| compound | symmetry | system | theory | remark | result |
|---|---|---|---|---|---|
| SiO2 layer on the 4H-SiC(11-20) surface | - | O atom (bonded to 2 Si at 1.62 to 1.64 Å with an angle of 132°; 4.3 Å from the defect's centre; 5.4 Å into the amorphous SiO2 from the interface) at an O vacancy (charge +2; 4.0 Å into the amorphous SiO2 from the interface) in a stack | PBEsol ΔSCF on HSE06 geometries | atoms' shifts narrowly missed their lab check; one small model of the interface | O 1s final-state shift, referenced to the mean peak position in the interior of the pristine amorphous SiO2 -0.10 eV |
| hydroxylated wurtzite ZnO(0001) with a bridging OH density of 5.6 × 10¹⁴ cm⁻² | - | surface O atom (bonded to H and Zn, and to B of the adsorbate; 0.7 Å above the adsorbate-free surface's top heavy atom) beside reacted BCl3 (split into BCl (on O) and 2 × Cl (on Zn)), coverage 0.92 per nm² | r2SCAN ΔSCF on r2SCAN+rVV10 geometries | its lab check passed, but had no case like this; the slab has an unscreened polarization field; other products may be lower | final-state (screening) contribution to the O 1s binding energy shift from the substrate line 1.76 eV |
| alpha-quartz SiO2 | P3_221, #154 | Si-site Zr next to a vacant O site (ZrSi–VO), charge +2, atom: O with 1 Si at 1.62 Å and 1 Zr at 1.94 Å, 1.9 Å from the defect | r2SCAN ΔSCF | such values missed their lab check | final-state contribution to the O 1s core-level shift relative to the perfect crystal -0.75 eV |